Calculated properties

a-InGaZnO4 obtained at a quenching rate of 3 K ps⁻¹, O atom (bonded to 2 In, 1 Ga and 1 Zn; 3.75 Å from the defect) at interstitial H (charge -1; as a hydroxyl; nearest metals In at 2.3 Å, Ga at 2.5 Å, In at 2.5 Å, Ga at 2.8 Å and Zn at 3.0 Å) / r2SCAN meta-GGA (remark: not checked against measurements; a learned potential made the glass; metals trap two of the electrons, and in HSE06 such forms are almost never as stable as charge +1; without the cell's charged background, about 0.2 eV higher per unit of positive charge; with the core hole its sign may differ) / O 1s XPS binding energy shift (initial-state approximation) referenced to the mean of all O sites in the defect-free film: -0.19 eV / initial-state O 1s core-level binding energy shift relative to the same atom in the defect-free structure: 0.37 eV